At the vdW-DF3-opt1 level, Ta2NbC2 (R-3m, No. 166) (constrained to the NbV2C2 lattice) shows a theoretical band gap of 0.00 eV.

At the r2SCAN+D3(BJ)-ATM+SOC level, GaAcLi2Se3S (Cm, No. 8) shows an energy of formation of -1.59 eV per atom.

At the hybrid DFT (HSE06) level, GaAl2InAs2Sb2 (Pm, No. 6) shows a hole mass (harmonic mean over directions) of 0.181 m_e and an energy of mixing from InGa3As2Sb2 and InAl3As2Sb2 in the Pm structure of 1.982 meV/atom.

According to r2SCAN+rVV10+SOC, Zr2B (R-3m) has a density of states within about 0.2 eV of the Fermi level of 0.539 states/eV per atom.

At the DFT (r2SCAN) level, HfZr3N4 (Pm-3m) shows an electron-phonon coupling constant λ of 0.858 and an electrons' mean free path at 300 K of 4.688 nm.

At the MACE-MPA-0 (machine-learned potential) level, Nb3V (Cmcm) (remark: without LO-TO splitting) shows a top optical phonon of 218 cm⁻¹.

According to HSE12s, Ga2Hf6C (P4/mmm, No. 123) has a density of states within about 0.2 eV of the Fermi level of 0.694 states/eV per atom.

At the DFT (LDA) level, GeGa2Te4 (R-3m, No. 166) shows an energy of formation of -0.16 eV per atom.

At the DFT (r2SCAN) level, BaMgAu2V2O8 (P-3) shows a hole mass (harmonic mean over directions) of 1.396 m_e.

According to r2SCAN+D4, GaTlSSe (R3m, No. 160) has a mean electron mass of 0.10 electron masses.

According to PBEsol+SOC, NiRhSi2 (P4mm, No. 99) has a theoretical band gap of 0.00 eV.

According to HSE12s, rhombohedral Bi (R-3m, No. 166) (uniaxially strained by +3% along [1-100]) has a density of states within about 0.2 eV of the Fermi level of 0.050 states/eV per atom, an energy relative to the unstrained cell of 5.065 meV/atom and a uniaxial stress, positive in tension of 1.533 GPa.

At the v2-sregTM level, Ca2AuCuP2 (P-6m2) (+1% biaxial strain in the (10-10) plane) shows a density of states within about 0.2 eV of the Fermi level of 0.214 states/eV per atom.

According to DFT (LDA), V3HfO8 (Immm, No. 71) has a density of states within about 0.4 eV of the Fermi level of 0.515 states/eV per atom, a spin polarisation near the Fermi level of 88.35 % and a largest spin moment on one atom of 1.088 μB.

According to hybrid DFT (HSE06), SnAgSeF (P4/nmm, No. 129) (remark: doubtful: it includes the strain energy of another functional's geometry) has an energy of formation of -0.95 eV per atom.

At the DD-PBE0 level, HgZnCaF6 (Imm2, No. 44) shows a theoretical smallest direct gap of 6.895 eV.

According to hybrid DFT (HSE06), IrGe2 (Fm-3m, No. 225) (constrained to the IrSn2 lattice) has a theoretical band gap of 0.00 eV.

At the DFT (r2SCAN) level, AlLu3C (Pm-3m, No. 221) (constrained to the Y3AlC lattice) shows a density of states within about 0.2 eV of the Fermi level of 0.123 states/eV per atom.

At the DFT (r2SCAN) level, Y3Pd2Cu (P4/mmm) shows a theoretical band gap of 0.00 eV.

At the HISS level, Ti3Ge (Pm-3m, No. 221) shows a lowest optical phonon at the zone centre (negative if imaginary) of 197.9 cm⁻¹.

According to DFT (r2SCAN), Sr3ZnN2O (P4/mmm) (remark: doubtful: two programs disagree under PBEsol) has a mean distance to the nearest neighbour of 2.215 Å and a lattice constant c of 8.933 Å.

At the DFT (PBEsol) level, Ti5NbC3N3 (P3m1) shows a volume of 9.8 Å³ per atom.

According to DFT (r2SCAN), D03 Mn3Si (ε = -3.6% along [001], all other strain components zero) (remark: doubtful; without LO-TO splitting) has a top optical phonon of 407 cm⁻¹.

According to vdW-DF3-opt2, ZnRhV (P4/nmm, No. 129) has a lowest optical phonon at the zone centre (negative if imaginary) of 98.21 cm⁻¹.

According to MN12-SX, ZrHfS4 (P-3m1, No. 164) has a theoretical band gap of 1.85 eV.

At the hybrid DFT (HSE06) level, Ti2MgO5 (Cmcm, No. 63) shows a theoretical smallest direct gap of 4.559 eV. Measurements on Ti2MgO5 (Cmcm) find a band gap of 3.6 eV (298 K).

At the PET-MAD-S 1.6 (machine-learned potential) level, NaAcTe2 (P63/mmc) shows a shear modulus (Hill average) of 9.37 GPa, a Young's modulus (Hill average) of 25.03 GPa, an elastic constant C11 of 47.20 GPa, an elastic constant C12 of 15.72 GPa, an elastic constant C13 of 13.17 GPa and an elastic constant C33 of 51.12 GPa.

According to DFT (r2SCAN), SnAuMn3Mg (R3m, No. 160) (remark: not the ground state; doubtful) has a density of 9.370 g/cm³, a mean distance to the nearest neighbour of 2.514 Å, a lattice constant a of 4.752 Å, a lattice constant c of 13.72 Å, a mean distance from Mn to its 6 nearest neighbours of 2.470 Å and a mean distance from Au to its 6 nearest neighbours of 2.667 Å.

According to rVV10, Br4I3Cl (Imm2, No. 44) (remark: doubtful) has a hole mass (harmonic mean over directions) of 0.595 m_e.

According to DFT (PBEsol), Cs2K3ClI4 (Immm) has a mean electronic relative permittivity of 2.828 and a long-wavelength refractive index (mean over directions) of 1.682.

According to DFT (LDA), AgRuZrMg (P4mm, No. 99) has a volume of 16.9 Å³ per atom.

According to MACE-MPA-0 (machine-learned potential), Co6WTa (P4/mmm, No. 123) has a volume of 12.0 Å³ per atom.